Simulation summary

Formula & Space group & Functional & Computed band gap [eV] \\
\hline
CsRbHfO3 & C2/c & DD-r2SCANH with spin-orbit coupling & 6.55 \\